Crystal	Symmetry	Functional	Remark	ΔE relative to P41 [meV per atom]
Te	P21	RPA@r2SCAN	doubtful: it includes the strain energy of another functional's geometry	21.50